Crystal & Symmetry & Case & Method & Result \\
\hline
YCdInS$_4$ & Imma & Va$_{\mathrm{S}}^{×}$, site 8h at 0 0.02 0.25, S-rich & DFT-r2SCAN & formation energy before geometry optimization 3.64 eV; Δμ$_{tot}$ 0.0 μB \\
CaSn$_{0.5}$Rh$_{0.5}$O$_3$ & Pnma & random alloy & DFT-r2SCAN & site-averaged size of the atomic-sphere spin moment on rhodium 0.51 μB; site-averaged size of the atomic-sphere spin moment on oxygen 0.06 μB \\